According to TM, the (100) surface of Mg3Ge2 (P4_32_12) (5.3 Å film) (remark: doubtful) has a D(E) averaged from about 0.2 eV below to about 0.2 eV above EF of 0.286 states/eV per atom.
According to DFT (PBEsol), Nb2Ir2In (P4/mbm) has a D(E) averaged from about 0.2 eV below to about 0.2 eV above EF of 0.522 states/eV per atom.
According to vdW-DF2, CrMnAl2 (P4mm) has a D(E) averaged from about 0.2 eV below to about 0.2 eV above EF of 0.395 states/eV per atom and an average vF of 2.802 10⁵ m/s.
According to HSEsol, a (100) film of YZnGa3 (about 8 Å thick, with Sn for the outermost Ga) (remark: doubtful) has a D(E) averaged from about 0.2 eV below to about 0.2 eV above EF of 0.288 states/eV per atom.